First-principles data

Q: What does HSE06 hybrid DFT give for an antimony-on-germanium substitution (4-fold site) in ordered BaCu2Sn0.5Ge1.5 [C222] (on 1 of 9 sublattice sites)?
A: The N(E) within ~0.4 eV of EF is 0.427 states/eV per atom.